Relaxed structures from a DFT study of interstitial Mn in Al4Sb3As (P-43m)

They can include metastable forms and reference structures, such as a clean host or a free molecule. Learned potentials proposed many of the starting structures, and made any amorphous part.

A periodic cell (Al48As12MnSb36, atomic moments summing to 4.1 μB), relaxed in r2SCAN+rVV10 with forces of up to 0.15 eV/Å left:
97
Lattice="6.0351 12.0703 6.0351 6.0351 6.0351 -12.0703 -6.0351 12.0703 -6.0351" pbc="T T T"
Sb 3.018 12.078 -15.079
Sb 0.009 15.088 -15.075
Sb 3.022 18.105 -15.079
Al 4.588 13.524 -13.505
Al 1.45 16.671 -13.503
Sb 3.025 9.05 -12.075
Sb -3.005 15.088 -12.065
As 0.001 18.113 -12.069
Sb 3.027 21.115 -12.069
Sb 3.026 15.098 -12.019
Al 1.413 13.449 -10.651
Al 4.675 16.742 -10.683
Al 4.608 10.616 -10.642
Al -1.436 16.668 -10.623
Al 1.455 19.548 -10.622
Al 4.588 22.7 -10.627
Sb 3.021 6.037 -9.053
Sb 6.044 9.054 -9.051
Sb 3.009 12.019 -9.061
Sb -3.006 12.078 -9.053
Sb 6.057 15.111 -9.065
Sb 3.019 18.053 -9.054
Sb 6.033 21.107 -9.069
Sb 3.013 24.143 -9.058
Sb -0.001 9.052 -9.044
Sb 9.04 12.079 -9.035
Mn 3.12 15.01 -9.02
Sb 0.043 15.096 -9.049
Sb 0.007 21.109 -9.045
Al 4.586 7.491 -7.489
Al 1.431 10.619 -7.46
Al 7.486 10.623 -7.476
Al -1.433 13.525 -7.484
Al 4.591 13.491 -7.474
Al 7.487 16.685 -7.472
Al 4.584 19.546 -7.49
Al 1.446 22.698 -7.484
Al 7.482 22.673 -7.502
Al 4.581 25.587 -7.492
Al 1.392 16.729 -7.41
As 6.005 24.09 -6.069
As 0.009 6.039 -6.031
Sb -3.013 9.054 -6.036
Sb 3.023 9.053 -6.03
As -6.028 12.074 -6.031
As -0.003 12.07 -6.023
As 6.044 12.059 -6.027
Sb -3.009 15.085 -6.033
Sb 3.009 15.11 -6.019
Sb 9.054 15.094 -6.032
As 6.04 18.119 -6.028
As -0.058 18.151 -5.971
Sb 3.008 21.108 -6.039
Al 1.454 7.485 -4.586
Al -1.45 10.621 -4.581
Al 4.6 10.621 -4.584
Al -4.584 13.521 -4.587
Al 1.445 13.52 -4.588
Al 7.482 13.526 -4.591
Al -1.474 16.67 -4.562
Al 4.597 16.682 -4.581
Al 10.631 16.665 -4.584
Al 1.435 19.575 -4.566
Al 7.489 19.567 -4.582
Al 4.573 22.674 -4.589
Sb 0.002 3.016 -3.018
Sb 3.027 6.034 -3.012
Sb 0.004 9.047 -3.012
Sb 3.039 12.079 -3.031
Sb 0.004 15.099 -3.026
Sb 6.04 15.092 -3.017
Sb 3.017 18.115 -3.014
Sb 0 21.141 -3.002
Al 1.454 4.584 -1.454
Al 1.478 10.631 -1.481
Al -1.438 13.54 -1.468
Al 1.449 16.666 -1.451
Al 4.575 7.501 -1.44
Al 4.592 13.528 -1.447
Al 7.489 16.665 -1.445
Al -1.447 19.564 -1.446
Al 4.591 19.554 -1.443
Al 1.456 22.708 -1.444
As 0.072 12.119 -0.069
As 0.01 6.033 -0.004
Sb 3.014 9.062 0
As 6.038 12.073 0.002
Sb 3.036 15.108 -0.002
As 0.003 18.11 0
Al 1.449 7.482 1.438
Al 4.587 10.63 1.447
Al 1.474 13.54 1.43
Al 7.487 13.525 1.447
Al 1.451 19.562 1.448
Al 4.596 16.676 1.453
Sb 3.021 12.078 3.016
Al 4.594 13.518 4.586

A periodic cell (Al24As6MnSb18, atomic moments summing to 4 μB), relaxed in r2SCAN+rVV10:
49
Lattice="-6.0351 -6.0351 6.0351 -6.0351 6.0351 6.0351 -6.0351 0 -12.0703" pbc="T T T"
Al -7.471 1.44 -7.481
Al -10.627 4.559 -7.473
Sb -9.045 -3.031 -6.047
As -6.033 -0.016 -6.038
Sb -9.031 3.016 -6.043
Al -10.583 -4.637 -4.557
Al -7.484 -1.449 -4.587
Al -4.59 1.427 -4.6
Al -10.605 1.478 -4.577
Al -13.544 -1.36 -4.548
Sb -3.042 -0.062 -3.056
Sb -12.067 -3.023 -3.018
Sb -9.047 -0.001 -3.028
Sb -12.076 3.013 -3.008
Sb -6.016 2.997 -3.015
Al -4.613 -1.472 -1.458
Al -10.597 -1.449 -1.452
Al -7.477 1.431 -1.455
Al -13.496 1.431 -1.436
Al -10.627 4.568 -1.432
Sb -9.05 -3.039 -0.007
As -12.053 -0.025 0.002
As -6.041 -0.02 -0.014
As -0.004 -0.002 -0.004
Sb -9.051 2.994 -0.008
Al -13.488 -1.469 1.448
Al -7.498 -1.449 1.438
Al -10.621 1.433 1.444
Al -4.596 1.433 1.427
Al -7.471 4.562 1.419
Sb -6.03 -3.027 2.998
Sb -15.066 -0.054 3.037
Sb -9.047 0.001 3.012
Sb -2.987 0.026 2.981
Sb -12.087 2.995 3.005
Sb -6.02 3.014 2.999
Al -7.519 -4.648 4.526
Al -10.609 -1.451 4.573
Al -4.557 -1.379 4.553
Al -13.513 1.423 4.586
Al -7.492 1.478 4.568
Sb -9.043 -3.03 6.034
Mn -6.062 -2.877 6.019
As -12.066 -0.023 6.02
As -6.033 0.075 6.034
Sb -9.068 3.016 6.031
Al -10.631 1.435 7.462
Al -7.478 4.557 7.471
Sb -9.088 0.032 9.088

A periodic cell (Al24As6MnSb18, atomic moments summing to 4.2 μB), relaxed in r2SCAN+rVV10:
49
Lattice="-6.0351 -6.0351 6.0351 -6.0351 6.0351 6.0351 -6.0351 0 -12.0703" pbc="T T T"
Al -7.486 -1.452 -10.615
Sb -9.04 0.009 -9.046
Al -7.472 1.444 -7.466
Al -10.61 4.562 -7.462
Al -10.584 -1.349 -7.391
Sb -9.067 -3.01 -6.014
As -12.087 0.041 -5.995
As -6.035 -0.032 -6.041
Sb -9.04 3.009 -6.018
As -12.051 6.003 -6.024
Al -10.626 -4.593 -4.577
Al -7.488 -1.453 -4.576
Al -13.519 -1.447 -4.584
Al -4.583 1.412 -4.612
Al -10.625 1.468 -4.559
Sb -12.078 -3.018 -3.014
Sb -6.051 -3.03 -3.005
Sb -15.099 -0.024 -3.003
Sb -9.047 0.009 -3.014
Sb -12.086 3.022 -3.003
Sb -3.083 -0.071 -2.948
Al -10.701 -1.362 -1.482
Al -13.551 1.467 -1.451
Al -7.475 1.468 -1.461
Al -4.668 -1.504 -1.359
Al -10.632 4.567 -1.44
Sb -9.084 -2.941 -0.037
As -12.109 0.039 0.013
As -6.029 0.056 0.005
Sb -9.044 3.019 0.004
Al -7.472 -1.376 1.445
Mn -7.506 -4.564 1.486
Al -13.514 -1.442 1.454
Al -10.622 1.455 1.452
Al -4.561 1.467 1.453
Al -7.475 4.592 1.454
Sb -12.048 -3.034 2.982
Sb -15.106 -0.023 3.027
Sb -9.056 0.017 3.023
Sb -6.028 3.019 3.021
Sb -5.984 -2.93 3.056
Al -10.556 -1.533 4.531
Al -7.438 -4.628 4.576
Al -13.54 1.425 4.583
Al -7.487 1.459 4.589
Sb -9.004 -3.046 6.016
As -12.027 -0.035 5.988
Sb -9.062 3.006 6.06
Al -10.626 1.423 7.509

A periodic cell (Al24As6MnSb18, charge +2, net moment 5 μB), relaxed in HSE06:
49
Lattice="-6.0351 -6.0351 6.0351 -6.0351 6.0351 6.0351 -6.0351 0 -12.0703" pbc="T T T"
Sb -9.061 -0.024 -9.033
Al -7.523 1.434 -7.466
As -6.009 0.026 -6.063
Sb -9.08 -3.026 -6.02
Sb -9.069 3.005 -6.007
Al -10.721 -4.675 -4.647
Al -7.425 -1.396 -4.644
Al -10.66 1.429 -4.594
Al -4.599 1.437 -4.556
Sb -12.089 -3.024 -3.006
Mn -9.063 -3.032 -3.003
Sb -6.039 -3.024 -3
Sb -15.093 -0.02 -2.989
Sb -9.064 -0.012 -3.003
Sb -3.033 -0.02 -3.019
Sb -12.081 3.005 -3.01
Sb -6.047 3.005 -2.996
Al -13.528 1.437 -1.45
Al -10.7 -1.397 -1.363
Al -4.59 -1.431 -1.412
Al -7.468 1.429 -1.411
Al -10.637 4.552 -1.436
Sb -9.047 -3.025 0.015
As -6.027 0.002 0.026
Sb -9.058 3.005 0.002
As -12.118 0.026 0.055
Al -13.524 -1.482 1.464
Al -7.458 -1.433 1.468
Al -10.605 1.433 1.46
Al -4.583 1.445 1.481
Al -7.498 4.55 1.478
Sb -6.046 -3.036 3.031
Sb -15.099 -0.006 3.031
Sb -9.066 -0.024 3.026
Sb -6.046 2.995 3.032
Al -7.517 -4.588 4.582
Al -10.603 -1.487 4.6
Al -4.632 -1.434 4.595
Al -7.508 1.445 4.582
Al -4.593 4.55 4.586
Al -13.442 1.359 4.676
As -6.065 0.003 6.037
Sb -9.077 2.996 6.033
As -6.097 5.974 6.002
Sb -9.049 -3.039 6.066
As -12.03 -0.061 6.096
Al -7.5 -1.431 7.476
Al -10.61 1.447 7.518
Al -7.524 4.549 7.497

A periodic cell (Al24As6MnSb18, charge +1, net moment 4 μB), relaxed in HSE06:
49
Lattice="-6.0351 -6.0351 6.0351 -6.0351 6.0351 6.0351 -6.0351 0 -12.0703" pbc="T T T"
Sb -9.055 -0.007 -9.044
Al -7.498 1.435 -7.469
Sb -9.065 -3.034 -6.036
As -6.029 -0.001 -6.04
Sb -9.053 3.023 -6.032
Al -10.688 -4.649 -4.644
Al -13.513 -1.437 -4.59
Al -7.481 -1.403 -4.585
Al -4.596 1.44 -4.579
Al -10.65 1.465 -4.609
Sb -12.073 -3.033 -3.016
Mn -9.046 -2.969 -3.027
Sb -15.077 -0.004 -3.01
Sb -3.025 -0.003 -3.023
Sb -9.052 0.072 -3.015
Sb -12.079 3.024 -3.019
Al -13.506 1.438 -1.453
Al -10.622 4.579 -1.45
Al -10.622 -1.4 -1.442
Al -4.588 -1.435 -1.441
Al -7.453 1.465 -1.421
Sb -9.039 -3.032 0
As -12.076 0 0.012
As -6.023 0.006 0.009
Sb -9.05 3.023 0.001
Al -7.464 -1.438 1.446
Al -10.603 1.435 1.439
Al -13.516 -1.459 1.456
Al -1.477 -1.466 1.452
Al -4.577 1.452 1.463
Al -7.49 4.571 1.469
Sb -12.059 -3.011 3.024
Sb -6.034 -3.02 3.02
Sb -15.086 0.021 3.02
Sb -9.046 -0.008 3.012
Sb -12.06 3.001 3.021
Sb -6.034 3.009 3.02
Al -7.499 -4.579 4.574
Al -10.589 -1.465 4.588
Al -4.603 -1.436 4.593
Al -13.448 1.388 4.647
Al -7.491 1.452 4.578
Al -4.577 4.571 4.57
As -6.046 0.007 6.031
Sb -9.065 3.011 6.024
As -6.073 5.993 6.001
Sb -9.038 -3.025 6.052
As -12.03 -0.042 6.073
Al -10.604 1.455 7.501

A periodic cell (Al24As6MnSb18, net moment 5 μB), relaxed in HSE06 with forces of up to 0.11 eV/Å left:
49
Lattice="-6.0351 -6.0351 6.0351 -6.0351 6.0351 6.0351 -6.0351 0 -12.0703" pbc="T T T"
Sb -9.044 -0.009 -9.049
Al -7.479 1.461 -7.492
As -6.016 0.039 -6.057
Sb -9.069 -3.022 -6.028
Sb -9.041 3.023 -6.036
Al -10.687 -4.655 -4.659
Al -13.501 -1.436 -4.588
Al -7.471 -1.398 -4.606
Al -10.633 1.467 -4.602
Al -4.586 1.467 -4.592
Sb -12.046 -3.025 -3.027
Mn -9.044 -2.966 -3.019
Sb -6.052 -3.026 -3.005
Sb -15.067 -0.008 -3.004
Sb -3.035 -0.007 -3.03
Sb -9.053 0.056 -3.013
Sb -12.074 3.027 -3.019
Al -10.618 4.593 -1.457
Al -10.635 -1.396 -1.422
Al -4.6 -1.435 -1.444
Al -13.516 1.466 -1.441
Al -7.468 1.468 -1.429
Sb -9.033 -3.02 -0.008
As -12.091 0.041 0.03
As -6.025 0.01 0.009
Sb -9.061 3.024 0.002
Al -13.521 -1.443 1.462
Al -7.469 -1.436 1.451
Al -4.571 1.443 1.459
Al -10.621 1.46 1.46
Al -7.492 4.555 1.481
Sb -12.062 -3.009 3.023
Sb -6.036 -3.026 3.02
Sb -15.087 0.037 3.022
Sb -9.057 -0.01 3.017
Sb -6.035 2.99 3.022
Al -7.494 -4.612 4.566
Al -10.581 -1.484 4.6
Al -4.598 -1.436 4.587
Al -7.501 1.443 4.583
Al -4.575 4.555 4.559
Al -13.448 1.38 4.663
As -6.042 0.011 6.028
Sb -9.088 3.001 6.028
As -6.079 5.956 5.98
Sb -9.017 -3.037 6.05
As -12.022 -0.081 6.093
Al -10.61 1.424 7.51
Al -7.519 4.553 7.476

A periodic cell (Al24As6MnSb18, charge -1, net moment 4 μB), relaxed in HSE06:
49
Lattice="-6.0351 -6.0351 6.0351 -6.0351 6.0351 6.0351 -6.0351 0 -12.0703" pbc="T T T"
Sb -9.035 -0.007 -9.052
Al -7.463 1.481 -7.515
As -5.979 0.089 -6.086
Sb -9.084 -2.988 -6.014
Sb -9.036 3.006 -6.037
Al -7.403 -1.388 -4.673
Al -10.663 -4.662 -4.628
Al -13.512 -1.415 -4.591
Al -10.614 1.449 -4.579
Al -4.553 1.494 -4.607
Mn -9.046 -3.053 -3.024
Sb -12.045 -2.996 -3.04
Sb -6.058 -2.995 -2.994
Sb -15.086 0.003 -2.999
Sb -9.054 -0.037 -3.013
Sb -3.015 0.003 -3.035
Sb -12.077 3.011 -3.009
Al -7.487 1.449 -1.453
Al -10.701 -1.394 -1.357
Al -4.591 -1.412 -1.441
Al -13.549 1.492 -1.424
Al -10.627 4.569 -1.443
Sb -9.018 -2.99 -0.019
As -6.021 0.027 0.006
Sb -9.065 3.006 0.005
As -12.126 0.089 0.059
Al -13.511 -1.466 1.449
Al -7.46 -1.417 1.453
Al -4.565 1.446 1.456
Al -10.639 1.48 1.483
Al -7.485 4.549 1.472
Sb -12.061 -3.023 3.013
Sb -6.035 -3.021 3.021
Sb -15.088 -0.047 3.021
Sb -9.065 -0.007 3.02
Sb -6.035 2.988 3.023
Al -7.476 -4.619 4.577
Al -10.586 -1.489 4.601
Al -4.608 -1.414 4.585
Al -13.474 1.371 4.635
Al -7.506 1.448 4.587
Al -4.581 4.55 4.566
Sb -9.011 -3.035 6.047
As -6.046 0.027 6.032
Sb -9.096 3.006 6.031
As -6.068 5.947 5.993
As -12.03 -0.089 6.079
Al -10.626 1.418 7.499
Al -7.513 4.547 7.474

A periodic cell (Al24As6MnSb18, charge +3, net moment 4 μB), relaxed in HSE06:
49
Lattice="-6.0351 -6.0351 6.0351 -6.0351 6.0351 6.0351 -6.0351 0 -12.0703" pbc="T T T"
Sb -9.06 -0.026 -9.027
Al -7.529 1.435 -7.459
As -6.007 0.023 -6.072
Sb -9.097 -3.043 -6
Sb -9.067 3.005 -6.003
Al -10.744 -4.695 -4.641
Al -7.418 -1.374 -4.642
Al -10.66 1.437 -4.594
Al -4.606 1.434 -4.571
Sb -12.087 -3.036 -2.999
Mn -9.062 -3.033 -3.002
Sb -15.098 -0.017 -2.981
Sb -9.065 -0.011 -3.004
Sb -3.029 -0.018 -3.026
Sb -12.085 3 -3.01
Sb -6.042 2.997 -2.998
Al -10.708 -1.376 -1.364
Al -4.594 -1.416 -1.421
Al -13.521 1.436 -1.436
Al -7.468 1.436 -1.413
Al -10.634 4.554 -1.438
Sb -9.03 -3.043 -0.006
As -6.021 0.012 0.016
Sb -9.06 3.002 0
As -12.12 0.023 0.064
Al -13.526 -1.481 1.467
Al -7.439 -1.407 1.461
Al -10.6 1.435 1.453
Al -4.588 1.447 1.479
Al -7.5 4.55 1.469
Sb -6.046 -3.046 3.032
Sb -15.099 -0.004 3.031
Sb -9.066 -0.026 3.019
Sb -12.076 3.002 3.026
Sb -6.046 2.993 3.032
Al -7.519 -4.593 4.585
Al -10.597 -1.485 4.604
Al -4.651 -1.408 4.604
Al -7.503 1.448 4.585
Al -4.591 4.549 4.592
Al -13.418 1.342 4.671
As -6.071 0.011 6.047
Sb -9.09 2.989 6.023
As -6.105 5.963 5.998
Sb -9.038 -3.044 6.076
As -12.02 -0.073 6.099
Al -7.496 -1.415 7.487
Al -10.608 1.442 7.515
Al -7.528 4.551 7.493

A periodic cell (Al24As6MnSb18, charge -3, net moment 2 μB), relaxed in HSE06 with forces of up to 0.14 eV/Å left:
49
Lattice="-6.0351 -6.0351 6.0351 -6.0351 6.0351 6.0351 -6.0351 0 -12.0703" pbc="T T T"
Al -7.419 1.461 -7.57
Al -10.631 -1.463 -7.412
Sb -8.998 -3.034 -6.052
As -6.001 0.01 -6.113
Sb -8.954 3.022 -6.095
As -12.077 0.008 -6.018
Al -10.682 -4.946 -4.916
Al -7.453 -1.424 -4.658
Al -10.528 1.449 -4.669
Al -4.588 1.446 -4.667
Al -13.46 -1.472 -4.55
Sb -11.924 -3.155 -3.188
Sb -3.105 -0.032 -3.08
Sb -11.966 3.104 -3.143
Sb -6.049 -3.009 -3.038
Sb -15.04 -0.021 -3.03
Sb -9.024 -0.013 -3.044
Sb -5.951 2.963 -2.964
Al -13.378 1.535 -1.601
Al -10.632 -1.509 -1.55
Al -10.542 4.615 -1.477
Al -4.63 -1.451 -1.432
Al -7.491 1.429 -1.43
Al -16.673 -1.095 -1.119
As -12.001 -0.021 -0.057
Sb -9.038 -2.993 -0.019
As -0.515 -0.007 -0.045
Mn -14.719 0.059 0.003
Sb -9.035 3.008 0.022
As -6.048 0.014 0.051
Al -10.628 1.436 1.447
Al -13.41 -1.513 1.533
Al -7.496 -1.455 1.484
Al -1.662 -1.506 1.49
Al -4.654 1.511 1.534
Al -7.458 4.525 1.523
Sb -15.029 0.033 3.016
Sb -6.066 -3.035 3.073
Sb -9.049 0.025 3.052
Sb -3.097 0.007 3.071
Sb -5.938 3.14 3.193
Al -7.739 -4.504 4.524
Al -10.641 -1.397 4.64
Al -13.496 1.453 4.602
Al -7.463 1.494 4.603
Sb -9.164 2.945 6.041
Sb -9.129 -2.952 6.106
As -12.118 -0.007 6.097
Al -10.661 1.391 7.551

A periodic cell (Al24As6MnSb18, charge +5), relaxed in HSE06 with forces of up to 0.15 eV/Å left:
49
Lattice="-6.0351 -6.0351 6.0351 -6.0351 6.0351 6.0351 -6.0351 0 -12.0703" pbc="T T T"
Sb -9.039 -0.027 -9.025
Al -7.459 1.448 -7.475
Al -10.659 -1.41 -7.437
As -6.023 0.008 -6.066
Sb -9.033 2.989 -6.013
Sb -9.094 -3.041 -5.921
Al -10.732 -4.693 -4.642
Al -13.494 -1.385 -4.6
Al -7.43 -1.382 -4.611
Al -10.66 1.407 -4.618
Al -4.602 1.458 -4.634
Sb -3.032 0.016 -3.068
Sb -12 -3.013 -3.036
Mn -9.037 -2.962 -3.023
Sb -6.092 -3.014 -2.988
Sb -15.075 0.009 -2.968
Sb -9.053 -0.045 -3.011
Sb -12.059 2.99 -3.016
Sb -6.046 2.996 -3.032
Al -10.676 -1.374 -1.406
Al -4.602 -1.379 -1.424
Al -7.435 1.41 -1.416
Al -13.499 1.454 -1.402
Al -10.626 4.625 -1.443
Sb -9.005 -3.034 -0.114
As -12.082 0.019 0.039
As -5.994 0.028 0.029
Sb -9.066 2.986 -0.02
Al -1.469 -1.455 1.446
Al -13.511 -1.402 1.447
Al -7.437 -1.406 1.401
Al -10.64 1.451 1.446
Al -4.569 1.451 1.495
Al -7.471 4.581 1.461
Sb -6.035 -3.036 3.02
Sb -9.064 -0.027 2.99
Sb -15.09 0.077 3.016
Sb -6.036 3 3.023
Al -7.488 -4.584 4.607
Al -10.595 -1.448 4.599
Al -13.408 1.341 4.64
Al -7.496 1.446 4.554
Al -4.606 4.584 4.581
As -6.068 0.018 6.011
Sb -9.07 2.989 5.998
As -6.089 5.974 5.998
Sb -9.044 -3.043 6.074
As -12.023 -0.064 6.077
Al -10.621 1.446 7.469

A periodic cell (Al24As6MnSb18, charge -2, net moment 3 μB), relaxed in HSE06 with forces of up to 0.13 eV/Å left:
49
Lattice="-6.0351 -6.0351 6.0351 -6.0351 6.0351 6.0351 -6.0351 0 -12.0703" pbc="T T T"
Sb -9.035 -0.001 -9.043
Al -7.442 1.477 -7.507
Sb -9.102 -3.001 -6.056
As -6.026 0.049 -6.047
Sb -9.024 3.013 -6.031
Al -10.694 -4.648 -4.702
Al -13.484 -1.45 -4.577
Al -7.46 -1.438 -4.613
Al -10.621 1.46 -4.582
Al -4.569 1.49 -4.632
Mn -8.996 -2.966 -3.082
Sb -11.987 -3.005 -3.027
Sb -6.016 -3.006 -2.984
Sb -15.069 -0.018 -3.004
Sb -9.08 0.011 -2.983
Sb -3.034 0.01 -3.039
Sb -12.071 3.029 -3.006
Al -4.584 -1.419 -1.427
Al -13.545 1.487 -1.433
Al -7.471 1.459 -1.449
Al -10.626 4.615 -1.439
Al -10.72 -1.333 -1.346
Sb -9.037 -2.997 -0.077
As -6.022 0.022 0.008
Sb -9.063 3.015 -0.002
As -12.154 0.101 0.092
Al -7.475 -1.454 1.421
Al -13.548 -1.423 1.493
Al -4.564 1.444 1.454
Al -10.624 1.471 1.486
Al -7.493 4.538 1.486
Sb -12.055 -3.01 3.007
Sb -6.041 -3.038 3.003
Sb -9.053 -0.029 3.012
Sb -15.107 0.061 3.033
Sb -6.034 2.972 3.022
Al -7.479 -4.627 4.568
Al -10.577 -1.505 4.609
Al -4.625 -1.421 4.573
Al -7.5 1.437 4.586
Al -4.574 4.529 4.562
Al -13.409 1.391 4.653
Sb -8.999 -3.051 6.049
As -6.044 0.021 6.042
Sb -9.088 2.983 6.037
As -6.086 5.915 5.967
As -12.024 -0.119 6.097
Al -10.621 1.399 7.501
Al -7.521 4.536 7.479

A periodic cell (Al24As6MnSb18, charge +5, net moment 4 μB), relaxed in HSE06:
49
Lattice="-6.0351 -6.0351 6.0351 -6.0351 6.0351 6.0351 -6.0351 0 -12.0703" pbc="T T T"
Sb -9.045 -0.023 -9.039
Al -7.495 1.443 -7.468
As -6.002 0.039 -6.075
Sb -9.082 -3.023 -6.019
Sb -9.061 2.993 -6.011
Al -10.741 -4.67 -4.671
Al -7.396 -1.365 -4.66
Al -10.678 1.419 -4.621
Al -4.6 1.451 -4.589
Sb -12.083 -3.019 -3.027
Mn -9.048 -3.018 -3.018
Sb -15.077 -0.004 -2.985
Sb -9.054 -0.012 -3.012
Sb -3.03 -0.005 -3.049
Sb -12.065 2.998 -3.017
Sb -6.04 2.999 -3.017
Al -10.705 -1.372 -1.369
Al -4.581 -1.387 -1.411
Al -13.504 1.448 -1.442
Al -7.425 1.423 -1.404
Al -10.641 4.605 -1.438
Sb -9.02 -3.025 -0.011
As -12.099 0.038 0.04
As -5.997 0.015 0.024
Sb -9.046 2.996 -0.018
Al -1.459 -1.454 1.447
Al -13.493 -1.431 1.442
Al -7.421 -1.391 1.448
Al -10.609 1.441 1.44
Al -4.576 1.447 1.473
Al -7.46 4.595 1.46
Sb -6.034 -3.047 3.019
Sb -15.088 0.028 3.016
Sb -9.059 -0.022 3.009
Sb -12.055 3.017 3.027
Sb -6.034 2.987 3.019
Al -7.492 -4.59 4.584
Al -10.601 -1.457 4.595
Al -4.647 -1.394 4.592
Al -7.493 1.45 4.571
Al -4.601 4.59 4.579
Al -13.399 1.365 4.674
As -6.07 0.014 6.014
Sb -9.066 2.99 6.017
As -6.092 5.977 5.988
Sb -9.041 -3.052 6.056
As -12.006 -0.055 6.081
Al -7.486 -1.387 7.451
Al -10.608 1.447 7.492

A periodic cell (Al24As6MnSb18, net moment 3 μB), relaxed in HSE06 with forces of up to 0.12 eV/Å left:
49
Lattice="-6.0351 -6.0351 6.0351 -6.0351 6.0351 6.0351 -6.0351 0 -12.0703" pbc="T T T"
Sb -9.045 -0.005 -9.051
Al -7.479 1.459 -7.497
As -5.997 0.047 -6.066
Sb -9.071 -3 -6.032
Sb -9.046 3.004 -6.038
Al -7.425 -1.404 -4.652
Al -10.642 -4.651 -4.605
Al -10.624 1.444 -4.588
Al -4.565 1.465 -4.588
Mn -9.045 -3.051 -3.02
Sb -12.066 -3.005 -3.028
Sb -6.037 -3.004 -3.005
Sb -9.053 -0.024 -3.014
Sb -3.008 0.003 -3.023
Sb -12.078 3.005 -3.014
Sb -6.025 3.007 -3.017
Al -10.678 -1.408 -1.38
Al -4.584 -1.416 -1.439
Al -7.477 1.444 -1.443
Al -13.537 1.464 -1.443
Al -10.632 4.551 -1.438
Sb -9.031 -3.001 0
As -12.107 0.046 0.037
As -6.02 0.021 0.009
Sb -9.056 3.004 0.006
Al -13.507 -1.484 1.443
Al -7.46 -1.419 1.453
Al -10.624 1.458 1.466
Al -4.569 1.457 1.46
Al -7.486 4.567 1.461
Sb -6.034 -3.011 3.021
Sb -15.087 -0.065 3.02
Sb -9.057 -0.005 3.018
Sb -6.035 3.011 3.021
Al -7.48 -4.589 4.583
Al -10.599 -1.469 4.59
Al -4.607 -1.417 4.587
Al -13.496 1.383 4.612
Al -7.5 1.458 4.581
Al -4.581 4.569 4.577
Sb -9.03 -3.018 6.045
As -6.048 0.021 6.03
Sb -9.075 3.019 6.032
As -6.053 5.994 6.017
As -12.047 -0.042 6.056
Al -7.483 -1.418 7.478
Al -10.623 1.447 7.492
Al -7.501 4.566 7.484
Sb -9.059 0.004 9.059

A periodic cell (Al24As6MnSb18, charge +2, net moment 5 μB), relaxed in DD-RSH-CAM:
49
Lattice="-6.0351 -6.0351 6.0351 -6.0351 6.0351 6.0351 -6.0351 0 -12.0703" pbc="T T T"
Sb -9.062 -0.025 -9.035
Al -7.526 1.433 -7.465
As -6.005 0.031 -6.067
Sb -9.081 -3.025 -6.033
Sb -9.071 3.005 -6.008
Al -10.726 -4.68 -4.652
Al -7.42 -1.391 -4.649
Al -10.663 1.431 -4.597
Al -4.6 1.435 -4.552
Sb -12.101 -3.023 -3.007
Mn -9.063 -3.032 -3.003
Sb -15.094 -0.021 -2.989
Sb -9.064 0 -3.003
Sb -3.032 -0.021 -3.018
Sb -12.082 3.006 -3.012
Sb -6.047 3.005 -2.994
Al -13.527 1.436 -1.454
Al -10.705 -1.391 -1.358
Al -4.587 -1.429 -1.409
Al -7.465 1.431 -1.409
Al -10.639 4.549 -1.435
Sb -9.047 -3.024 0.027
As -6.025 0.003 0.027
Sb -9.057 3.006 0.003
As -12.122 0.03 0.059
Al -13.523 -1.485 1.463
Al -7.455 -1.43 1.471
Al -10.601 1.432 1.459
Al -4.583 1.444 1.481
Al -7.496 4.549 1.478
Sb -6.046 -3.036 3.031
Sb -15.099 -0.017 3.031
Sb -9.065 -0.025 3.028
Sb -12.061 3.011 3.036
Sb -6.046 2.994 3.032
Al -7.518 -4.588 4.581
Al -10.601 -1.488 4.602
Al -4.635 -1.431 4.593
Al -7.508 1.445 4.582
Al -4.594 4.549 4.585
Al -13.437 1.355 4.682
As -6.066 0.003 6.035
Sb -9.077 2.995 6.033
As -6.101 5.97 5.998
Sb -9.05 -3.04 6.066
As -12.025 -0.065 6.1
Al -7.503 -1.428 7.473
Al -10.609 1.447 7.518
Al -7.525 4.548 7.496

A periodic cell (Al24As6MnSb18, charge -1, net moment 4 μB), relaxed in DD-RSH-CAM:
49
Lattice="-6.0351 -6.0351 6.0351 -6.0351 6.0351 6.0351 -6.0351 0 -12.0703" pbc="T T T"
Sb -9.04 -0.017 -9.049
Al -7.473 1.48 -7.52
As -5.954 0.117 -6.112
Sb -9.086 -2.989 -6.008
Sb -9.032 3.011 -6.024
Al -10.736 -4.693 -4.698
Al -7.373 -1.346 -4.701
Al -13.503 -1.419 -4.594
Al -10.625 1.45 -4.584
Al -4.551 1.498 -4.605
Sb -12.041 -2.997 -3.037
Mn -9.048 -3.026 -3.02
Sb -6.06 -2.997 -2.994
Sb -15.074 -0.004 -2.993
Sb -9.053 -0.018 -3.014
Sb -3.029 -0.004 -3.04
Sb -12.07 3.019 -3.004
Al -10.614 4.6 -1.459
Al -4.6 -1.417 -1.438
Al -13.551 1.496 -1.426
Al -7.477 1.45 -1.447
Al -10.729 -1.349 -1.329
Sb -9.017 -2.989 -0.024
As -6.021 0.029 0.006
Sb -9.069 3.013 -0.006
As -12.148 0.118 0.082
Al -7.453 -1.423 1.445
Al -13.522 -1.435 1.462
Al -4.561 1.445 1.453
Al -10.629 1.478 1.488
Al -7.492 4.53 1.482
Sb -12.069 -3.015 3.009
Sb -6.034 -3.026 3.019
Sb -15.087 0.016 3.018
Sb -9.061 -0.017 3.017
Sb -6.035 2.968 3.022
Al -7.483 -4.62 4.562
Al -10.573 -1.512 4.599
Al -4.615 -1.422 4.594
Al -7.508 1.447 4.589
Al -4.575 4.529 4.557
Al -13.404 1.342 4.703
Sb -8.997 -3.048 6.048
As -6.046 0.029 6.033
Sb -9.107 2.991 6.028
As -6.108 5.898 5.953
As -11.991 -0.137 6.119
Al -10.619 1.416 7.512
Al -7.527 4.525 7.477
